Computed values

wurtzite ZnO (space group P63mc), Cu on Zn's site next to a vacancy of Zn, charge 0, spin 3/2, about C1 symmetry, nucleus: Zn with 4 O at 1.94 to 2.01 Å, 3.18 Å from the atom with the most spin / HSE06 hybrid DFT (remark: sensitive to the k-mesh; the isotropic part lacks core polarization) / isotropic ⁶⁷Zn hyperfine coupling a -6.25 MHz / axial ⁶⁷Zn hyperfine coupling b (A∥ = a + 2b) 0.81 MHz